r²SCAN+rVV10 predicts that CsCoO2 (Cmcm, #63) has a calculated least direct gap of 1.09 eV.
r²SCAN+U gives La3FeO6 (Cmc21, #36) a formation energy of -3.3 eV/atom.
DFT-r2SCAN predicts that NaSr4SnSi2 (I4/mcm) has a volume of 33 Å³/atom.
DFT-r2SCAN gives Ca2HgPb (Fm-3m, #225) a density of 7.11 g/cm³, an energy above competing phases of -75 meV/atom and a cohesive energy of 2.57 eV/atom.
r²SCAN linear response gives LiCu3Ru2O6 (C2/m, #12) a magnon bandwidth by linear response of 237 meV, a Curie-Weiss temperature by linear response of 364 K and a magnon speed by linear response of 5.1 km/s.
HSEsol gives Ag3Mg8Al3S14 (P21) a calculated band gap of 3.7 eV.
DFT-r2SCAN predicts that Na4LiF5 (Immm) has a volume of 11 Å³/atom.
r²SCAN+rVV10 gives NaSc2I6 (P312, #149) a formation energy of -1.4 eV/atom.
DFT-r2SCAN gives BaMgPb (P4/nmm, #129) a density of 5.97 g/cm³, a cohesive energy of 2.83 eV/atom and a states at Fermi level of 0.08 per eV per atom.
DFT-r2SCAN predicts that Cs2TlF5 (Cmcm, #63) has a density of 4.86 g/cm³, an energy above competing phases of 35 meV/atom and a cohesive energy of 3.52 eV/atom.
r²SCAN+U fit to orders, mean field predicts that NiCrF6 (I4/m, #87) has a mean-field Curie temperature by the fit to orders of 150 K.
r²SCAN+U gives Ni2Mn3O8 (P-1, #2) a calculated least direct gap of 1.54 eV.